DFT results

## Zr3Mo2Si3B (P6_3/mcm)
a learned potential, which relaxed it where DFT didn't results
volume, as a learned potential alone relaxes it: 15.32 Å³ per atom
formation energy, as a learned potential alone relaxes it: -0.746 eV per atom
energy above rivals, as a learned potential alone relaxes it: 78 meV per atom

## Tl2CuScBr6 (Fm-3m)
DFT-r2SCAN results
mean electron mass: 2.83 electron masses

## Li2CdSiO4 (I-42m)
DFT-r2SCAN results
largest coupling of a longitudinal thickness vibration: 5.5 %
largest longitudinal piezoelectric strain coefficient: 6.6 pC/N
largest longitudinal piezoelectric stress coefficient: 0.85 C/m²
largest transverse coefficient e31,f of a clamped film: 1.10 C/m²
largest longitudinal piezoelectric voltage coefficient: 88.1 mV m/N
largest harvesting figure e31,f²/ε: 16.4 GPa

## Sr6HgIn4 (P4/mmm)
DFT-PBE results
volume: 36.6 Å³ per atom

## ScZrGaN (P6_3mc)
PBEsol, at 300 K with vibrations results
volume at 300 K with vibrations by PBEsol: 15.74 Å³ per atom

## ScIrH (Pmma)
DFT-r2SCAN results
net moment: 0.00 μB per atom

## thorium monosulfide (P6_3/mmc)
DFT-PBEsol results
energy of formation: -1.84 eV per atom
expt.: ThS (Fm-3m): formation enthalpy = -94.5 kcal/mol (single crystal, 298 K)

## Na2BaTiS4 (I-42d)
DFT-PBEsol results
computed band gap: 2.07 eV

## Cs3RhClF5 (Cm), temperature: 300
PET-MAD, anharmonic (SCPH), static frequency at 300 K, on a structure that the potential relaxed and DFT didn't results
static frequency of the lowest optical mode at Γ at 300 K by SCPH in a learned potential: 48 cm⁻¹

## potassium germanium trichloride (R-3)
r²SCAN+rVV10 results
energy above competing phases: 70 meV/atom

## CuInGe2P4 (I-4)
a calculation of effective masses (r²SCAN on HSE06's structure, without spin-orbit coupling) results
hole mass in the lightest direction: 0.29 mₑ
hole mass in the heaviest direction: 0.44 mₑ
holes' distance to the next band at their edge: 0.14 eV
electrons' least distance to the next band, among the states near their edge: 0.13 eV
holes' least distance to the next band, among the states near their edge: 0.06 eV
distance from the electrons' edge to the other spin's: 0.00 eV

## niobium indium carbide MAX phase
DFT-r2SCAN results
phonon-limited resistivity at 300 K along the best direction in r2SCAN: 20.03 μΩ cm

## Mg3SbN (Pm-3m), gap: HSE06, wavelength: 589, thickness: 500
an independent-particle absorption spectrum with spin-orbit coupling (PBE, with HSE06's shift) results
computed height of the onset of absorption above the band gap with spin-orbit coupling: 0.17 eV
spread of the onset of absorption between polarisations with spin-orbit coupling: 0.00 eV
absorption coefficient at 589 nm with spin-orbit coupling: 9.47 per μm
limiting solar efficiency of a film 500 nm thick with spin-orbit coupling: 27.7 %
refractive index at 589 nm with spin-orbit coupling: 3.93
birefringence at 589 nm with spin-orbit coupling: 0.000

## NaAcO2 (R-3m)
DFT-HSE06 results
energy of formation: -2.56 eV per atom

## rhombohedral caesium germanium chloride
time-dependent LDA results
main peak of electron energy loss by TDDFT: 21.2 eV

## RbOs2P2 (I4/mmm)
DFT-r2SCAN results
resistivity at 300 K of a square wire 8 nm wide in r2SCAN: 26.2 μΩ cm

## LiAgSe (P4/nmm)
DFT-r2SCAN results
volume: 19.6 Å³ per atom

## Li2HgPb (Fm-3m)
linear response in r²SCAN results
electron-phonon coupling λ in r2SCAN: 1.00

## PbBi2Po4 (R-3m)
DFT-HSE06 results
computed band gap: 0.25 eV

## BiPaO4 (R-3m)
r²SCAN+rVV10 results
density: 10.19 g/cm³
energy above competing phases: -73 meV/atom
cohesive energy: 6.33 eV/atom

## RbBiZnTe3 (Cmcm)
r²SCAN, with a core hole results
mean Te 3d5/2 binding energy with a core hole: 571.80 eV
range of the Te 3d5/2 binding energies over the sites: 0.46 eV

## GaAlBr2Cl2 (Fmm2)
r²SCAN+D4 results
computed band gap: 4.09 eV

## monoclinic LaTaO4 (P21/c)
DFT-r2SCAN results
energy of formation: -3.52 eV per atom

## tin(II) fluoride (P-3m1)
DFT-r2SCAN results
net moment: 0.00 μB per atom

## CaNi2Al2 (I4/mmm)
DFT-PBEsol results
energy of formation: -0.41 eV per atom

## Pb2SI2 (R-3m)
r²SCAN+rVV10 results
net moment: 0.00 μB per atom

## SrTa2Cl12 (I4_122), NSP calculation
r²SCAN+rVV10 results
shear modulus: 6 GPa
Young's modulus: 15.7 GPa

## La2Ni2I (Ama2)
DFT-PBEsol results
energy of formation: -0.72 eV per atom

## Ba4ZnSn2WO12 (P4/mmm)
DFT-r2SCAN results
shear modulus: 83 GPa
Young's modulus: 209 GPa

## Bi3Se2S2Cl (C2/m)
DFT-HSE06 results
computed band gap: 1.07 eV

## SrLa2Pb2As4 (P-3m1)
r²SCAN+rVV10 results
volume: 29.9 Å³ per atom

## Zr2Cu2Ga (P4/mbm)
DFT-r2SCAN results
net moment: 0.00 μB per atom